Calculated properties

When TaCo2As2 (space group #164) is calculated with HSE06 hybrid DFT, the density of states within about 0.2 eV of the Fermi level is 0.381 states/eV per atom, the shear modulus (Hill average) is 79.64 GPa, the Young's modulus (Hill average) is 211.0 GPa, the elastic constant C11 is 306.0 GPa, the elastic constant C12 is 144.4 GPa and the elastic constant C13 is 149.9 GPa.
When Hf2Sn (space group #139) is calculated with RPA@PBEsol (remark: doubtful: it includes the strain energy of another functional's geometry), the energy of formation is -0.35 eV per atom.
When In2GaN3 (space group #164) (uniaxially strained by -0.75% along [0001]) is calculated with r2SCAN meta-GGA, the lowest optical phonon at the zone centre (negative if imaginary) is 86.87 cm⁻¹, the mean lattice thermal conductivity at 300 K is 4.593 W/(m K), the lattice thermal conductivity across the c axis at 300 K is 4.437 W/(m K), the lattice thermal conductivity along the c axis at 300 K is 4.906 W/(m K) and the mean lattice thermal conductivity at 300 K with a single isotope of each element is 4.599 W/(m K).
When MgAu2Al (space group #8) is calculated with r2SCAN meta-GGA, the density of states within about 0.2 eV of the Fermi level is 0.216 states/eV per atom, the mean Fermi velocity is 11.07 10⁵ m/s, the Drude plasma energy (mean over directions) is 6.781 eV and the resistivity times mean free path, ρλ (mean over directions) is 13.03 10⁻¹⁶ Ω m².
We ran r2SCAN meta-GGA on Hf2Nb2Ga (space group I4/mmm) and found that its resistivity from phonons at 300 K (in the basal plane) is 25.65 μΩ cm, its resistivity from phonons at 300 K (along c) is 78.47 μΩ cm, its electron-phonon coupling constant λ is 0.777 and its electrons' mean free path at 300 K is 2.894 nm.
We ran PET-OMAD-S (machine-learned potential) on TaAgInSn (space group #47) and found that its energy of formation is 0.18 eV per atom.
When CaCd5 (space group #191) is calculated with MS-B86bl, the theoretical band gap is 0.00 eV.
When KGaS2 (space group #140) is calculated with PET-MAD-S 1.6 (machine-learned potential), the energy of formation is -1.23 eV per atom.
We ran r2SCAN meta-GGA on Heusler MnCo2Si and found that its density of states within about 0.2 eV of the Fermi level is 0.279 states/eV per atom, its mean Fermi velocity is 5.636 10⁵ m/s, its spin polarisation near the Fermi level is 99.03 % and its largest spin moment on one atom is 3.149 μB. Experimentally, it has an ordered moment of 3.57 μB (Heusler, for Mn).
When Ba2GaNbO6 (space group #225) is calculated with DFT-LDA (remark: doubtful), the mean electron mass is 1.50 electron masses.
When Mg2CuGa3 (space group Pmm2) is calculated with HSE06 hybrid DFT, the volume is 17.6 Å³ per atom.
When Hf3Te2 (space group I4/mmm) (+3% uniaxial strain along [100]) is calculated with r²SCAN+D3(BJ), the theoretical band gap is 0.00 eV.
We ran GGA-PBEsol on ordered AlP0.25As0.75 (space group #160) and found that its elastic constant C13 is 40.11 GPa, its elastic constant C33 is 147.0 GPa, its elastic constant C44 is 36.00 GPa, its Poisson's ratio (Hill average) is 0.271, its Vickers hardness (empirical estimate) is 6.175 GPa and its longitudinal speed of sound in a polycrystal is 6.199 km/s.
When SrMg3O4 (space group #221) is calculated with MACE-MPA-0 (machine-learned potential), the volume is 12.2 Å³ per atom.
When LaLi2InO4 (space group P-3m1) is calculated with HSE06 hybrid DFT (remark: without LO-TO splitting), the top optical phonon is 899 cm⁻¹.
When Cu10InSn (space group #12) (-0.8% (010) biaxial strain) is calculated with OFR2, the density of states within about 0.4 eV of the Fermi level is 0.284 states/eV per atom.
We ran r2SCAN meta-GGA on 2H-YCuO2 (space group #194) (+1.6% (10-10) biaxial strain) (remark: without LO-TO splitting) and found that its top optical phonon is 706 cm⁻¹.
When Al6As5Sb (space group P-4m2) is calculated with HSE06 hybrid DFT (remark: doubtful: it includes the strain energy of another functional's geometry), the energy of formation is -0.55 eV per atom.
When K2PtBr4 (space group #123) is calculated with rVV10, the theoretical smallest direct gap is 1.314 eV.
We ran BEEF-vdW on Al2TaC3 (space group #164) and found that its lowest optical phonon at the zone centre (negative if imaginary) is 35.87 cm⁻¹.
When MgSn3O4 (space group #107) is calculated with r²SCAN+rVV10, the lattice constant a is 5.371 Å, the lattice constant c is 9.312 Å, the density is 5.495 g/cm³, the mean distance to the nearest neighbour is 2.072 Å and the mean distance from Sn to its 4 nearest neighbours is 2.199 Å.
We ran PBEsol+SOC on Fe2CoIr6 (space group P-31m) and found that its density of states within about 0.2 eV of the Fermi level is 1.041 states/eV per atom, its largest spin moment on one atom is 2.426 μB and its largest orbital moment on one atom, in size is 0.093 μB.
When TlGe2Sb (space group I-42d) is calculated with MS2, the theoretical band gap is 0.00 eV.
We ran rVV10 on HfSn2Se6 (space group #148) and found that its density of states within about 0.2 eV of the Fermi level is 0.291 states/eV per atom.
We ran HSE06 hybrid DFT on ScPt2Zn3 (space group P6/mmm) (+1% biaxial strain in the (0001) plane, other dimensions held) (remark: without LO-TO splitting) and found that its top optical phonon is 280 cm⁻¹.
When Ni9InSb2 (space group #164) is calculated with DFT-LDA, the density of states within about 0.4 eV of the Fermi level is 0.668 states/eV per atom.
We ran r2SCAN meta-GGA on ZnSiN2 (space group #160) (at p = 6 GPa) and found that its volume is 10.2 Å³ per atom.
We ran HSEsol on Ti2Mo2N3 (space group #139) and found that its theoretical band gap is 0.00 eV.
When W2B3 (space group #44) is calculated with DFT-LDA, the density of states within about 0.2 eV of the Fermi level is 0.267 states/eV per atom.
We ran GGA-PBEsol on Ba2SrMn2O8 (space group #166) (+0.75% (0001) biaxial strain) and found that its largest spin moment on one atom is 1.437 μB, its energy relative to the unstrained cell is 0.652 meV/atom and its mean in-plane stress, positive in tension is 0.937 GPa.
We ran GGA-PBEsol on ZrMoN (space group #129) (uniaxially strained by +1% along [110]) and found that its volume is 13.3 Å³ per atom.
We ran MGGAC on Co2PdSn4 (space group #166) (+0.75% (0001) biaxial strain) and found that its density of states within about 0.2 eV of the Fermi level is 0.578 states/eV per atom.